DFT results

We ran DFT (r2SCAN) on Ti3IrC (titanium iridium carbide) (space group Imma) and found that its Drude plasma frequency is 3.39 eV, its root mean square (RMS) electron velocity on the Fermi surface is 3.15 ×10⁵ m/s, its resistivity–mean free path product (ρλ) is 13.9 ×10⁻¹⁶ Ω m², its ωp,min is 3.22 eV, its largest principal plasma frequency is 3.62 eV and its product of resistivity and electron mean free path along the most favourable axis is 12.7 ×10⁻¹⁶ Ω m².

When Zr2Ni7 (space group C2/m) is calculated with DFT (r2SCAN), the calculated E_gap is 0.00 eV.

We ran DFT (r2SCAN) on Bi2Cu2O2TeS (space group P4mm) and found that its O 2p electron count per atom (filled states) is 4.8, its mean energy of the filled oxygen 2p states measured from the valence band edge is -4.84 eV, its Te 5s electron count per atom (filled states) is 1.8, its mean energy of the filled tellurium 5s states measured from the valence band edge is -11.48 eV, its Te 5p electron count per atom (filled states) is 4.7 and its mean energy of the filled tellurium 5p states measured from the valence band edge is -2.98 eV.

When ScFeP (scandium iron phosphide) (space group P2_1/m) is calculated with DFT (r2SCAN), the first-neighbor distance r(Fe–P) is 2.38 angstrom and the first-neighbor distance r(Sc–P) is 2.61 angstrom.

We ran DFT (r2SCAN) on Ti2TaNbC4 (space group P2/m) and found that its elastic constant C44 is 232 GPa, its elastic constant C55 is 226 GPa, its elastic constant C66 is 212 GPa, its elastic constant C15 is -21.2 GPa, its elastic constant C25 is 20.4 GPa and its elastic constant C35 is -3.0 GPa.

We ran GW (G0W0@r²SCAN) on dipotassium hexafluororhenate (space group P-3m1) and found that its calculated min. direct gap is 6.13 eV, its quasiparticle residue at the top of the valence band is 0.83 and its quasiparticle renormalization factor Z at the CBM is 0.82.

When the Sc-Ru-Au compound Sc3RuAu2 (space group P4/mmm) is calculated with DFT (r2SCAN), the Sc 3d electron count per atom (filled states) is 1.8, the occupied Sc 3d band center relative to the Fermi level is -2.27 eV, the Ru 4d electron count per atom (filled states) is 7.5, the occupied Ru 4d band center relative to the Fermi level is -2.06 eV, the Au 5d electron count per atom (filled states) is 9.6 and the occupied Au 5d band center relative to the Fermi level is -5.25 eV.

When the Sc-Zn-Ga compound Sc5Zn4Ga (space group P4/mmm) is calculated with DFT (r2SCAN), the Sc 3d electron count per atom (filled states) is 2.1, the occupied Sc 3d band center relative to the Fermi level is -1.62 eV, the Zn 3d electron count per atom (filled states) is 9.9, the occupied Zn 3d band center relative to the Fermi level is -7.27 eV, the Ga 4s electron count per atom (filled states) is 1.3 and the occupied Ga 4s band center relative to the Fermi level is -6.59 eV.